crystal, space group, case, method, remark, result, experiment
(10-10) HfN surface, "P63/mmc, #194", slab thickness = 8.2 Å, DFT (LDA), -, electron work function 3.96 eV, HfN (Fm-3m): work function = 3.7 eV
beta-TeO2, "Pbca, #61", -, revPBE+D3(BJ), doubtful: it includes the strain energy of another functional's geometry, ΔH_f -0.91 eV atom⁻¹, formation enthalpy = -77.1 kcal/mol (tellurite)
MoTiN2, "P-6m2, #187", -, DFT (r2SCAN), -, D(E) averaged from about 0.4 eV below to about 0.4 eV above E_F 0.296 states/eV per atom, -
WGeSi, I4mm, "(110) surface, 9.2 Å film", PW91, -, electron work function 4.42 eV, -
(110) ordered Al0.5In0.5N surface, "P4/mmm, #123", slab thickness = 6.6 Å, MACE-MPA-0 (machine-learned potential), -, surface formation energy 0.49 J m-2, -
Al2Cs2As2O7, "Imm2, #44", -, DFT (r2SCAN), -, ΔH_f -2.36 eV atom⁻¹, -
BaCa2NSb, P4/mmm, "O substituting for N, 25% O", DFT-PBEsol, doubtful, cell spin magnetic moment 0.003 μ_B; maximum atom-resolved spin moment 0.000 μ_B, -
PtMnSe3S, -, two-dimensional crystal, DFT (r2SCAN), -, magnetic moment per atom 0.50 Bohr magnetons per atom, -
ordered Zn0.5Cd0.5InAlO4, "Imm2, #44", -, hybrid DFT (HSE06), -, calculated bandgap 3.37 eV, -
TiSi2, -, "(001) surface slab, ca. 11 Å thick", RPBE, -, calculated bandgap 0.00 eV, -
(10-10) ZrHf5N6 surface, "P-62m, #189", slab thickness = 9.5 Å, DFT-PBE, -, D(E) averaged from about 0.2 eV below to about 0.2 eV above E_F 0.557 states/eV per atom, -
Ga4AlP5, Imm2, "(100) surface, 7.8 Å film", r2SCAN+D3(BJ), -, ionization potential 5.67 eV, -
(001) TiGeO4 surface, "P-421m, #113", slab thickness = 11.8 Å, DFT-PBEsol, -, calculated bandgap 1.55 eV, -
Bi2Al4O9, Pbam, "neutral Bi vacancy, 30-atom cell", DFT (r2SCAN), -, cell spin magnetic moment 1 μ_B; maximum atom-resolved spin moment 0.539 μ_B, -
(11-20) ordered LiTa0.5Nb0.5O3 surface, "R-3, #148", slab thickness = 10.3 Å, r2SCAN+D3(BJ)-ATM, -, surface formation energy 1.32 J m-2, -
AlTi, "C2/m, #12", -, EAM (force field), doubtful: it relaxed to a cell whose proportions differ from the given one's by over 8%, cell volume per atom 17.6 Å3/atom, -